r2SCANh run on Ag4CrGa3O32S8 [C2/m, monoclinic] finished: calculated band gap = 3.9 eV
HSE06 run on AsInTeZn [R3m, rhombohedral] finished: net moment = 0.0 μB/atom
r²SCAN run on Cu4ThZn2 (110) surface [I4/mmm, tetragonal] finished: surface energy = 1.4 J/m2
r²SCAN run on Ag2HgSiTe4 [I-42m], (102) surface (remark: on (102), C next to Si, H to Te) finished: energy of CH4's fragments side by side in r2SCAN = -0.08 eV
r²SCAN run on LuNbO6Sr2 double perovskite finished: volume = 14 Å³/atom
r²SCAN run on Pd4CuGaP [P4/mmm] finished: energy of formation = -0.5 eV/atom
r2SCANh run on Hf7O32VZn16 [C2/m, monoclinic] finished: calculated band gap = 2.4 eV
r2SCAN+rVV10 run on CoLiSn4 [I4/mcm, tetragonal] finished: calculated band gap = 0.0 eV
r2SCAN+rVV10 run on Ag3AsSe4 [P21, monoclinic], no spin finished: calculated least direct gap = 0.49 eV
r2SCAN+rVV10 run on Ca5Ge3O11 [P-1, triclinic] finished: calculated band gap = 4.1 eV
r²SCAN run on AlLa3Sn3 [C2/m, monoclinic] finished: net moment = 0.1 μB/atom
r2SCAN+rVV10 run on In2BiP [I-42d] finished: volume = 31 Å³/atom
r²SCAN run on Mn2S4Zn [Fd-3m, cubic] finished: volume = 18 Å³/atom
r²SCAN run on KLiSe2O7 [P-1] finished: calculated least direct gap = 4.09 eV
r2SCAN+rVV10 run on Ag3Na2P2Rb [R-3m, rhombohedral] finished: energy of formation = -0.3 eV/atom
HSE06 run on luzonite Ga3AlAs4 [P-43m] finished: calculated least direct gap = 1.61 eV, calculated band gap with spin-orbit coupling = 1.50 eV, density = 4.85 g/cm³, energy above competing phases = 3 meV/atom; vs expt.: Ga0.75Al0.25As (alloy, F-43m): band gap = 1.81 eV (film, 300 K, direct, reflectivity)